DFT results

Task: estimate the r2SCAN+U+rVV10 result for CsMn4Cl9 (space group I41/a).
Answer: enthalpy of formation -1.8 eV per atom

Task: estimate the r2SCAN+rVV10 result for Ga4GeC4 (space group P63mc).
Answer: enthalpy of formation 0.5 eV per atom

Q: What does r2SCAN+rVV10 give for SrZnB2O5 (space group C2)?
A: The enthalpy of formation is -2.6 eV per atom.

Q: What does r²SCAN give for PbPtSe (space group P213)?
A: The enthalpy of formation is -0.5 eV per atom.

Q: What does GGA-PBEsol give for Fe3Sn2 (space group R-3m)?
A: The enthalpy of formation is 0.0 eV per atom.

Task: estimate the r2SCAN+rVV10 result for Tl2ThTe3 (space group C2/m).
Answer: enthalpy of formation -0.9 eV per atom

Task: estimate the r²SCAN result for Sr5Bi3O (space group Pnma).
Answer: enthalpy of formation -1.5 eV per atom

Q: What does r²SCAN give for Ti3C2N (space group Immm)?
A: The enthalpy of formation is -1.3 eV per atom.

Q: What does r²SCAN give for Cd8Si8Sb15S (space group C2)?
A: The enthalpy of formation is 0.0 eV per atom.

Task: estimate the r2SCAN+rVV10 result for NaCo2In9 (space group P6/mmm).
Answer: enthalpy of formation -0.1 eV per atom

Task: estimate the r²SCAN result for Cu2InAlSe4 (space group I-4).
Answer: enthalpy of formation -0.7 eV per atom

Task: estimate the r²SCAN result for Lu2Pd2Sn (space group P4/mbm).
Answer: enthalpy of formation -0.9 eV per atom

Q: What does r2SCAN+rVV10 give for SrIr (space group R-3m)?
A: The enthalpy of formation is -0.3 eV per atom.

Q: What does r2SCAN+rVV10 give for Cr15Ta16O84(SeO4) (space group R3m)?
A: The enthalpy of formation is -2.3 eV per atom.

Q: What does r2SCAN+rVV10 give for KCdSb (space group P4/nmm)?
A: The enthalpy of formation is -0.5 eV per atom.

Task: estimate the r²SCAN result for HfNb6Mo2 (space group C2/m).
Answer: enthalpy of formation -0.1 eV per atom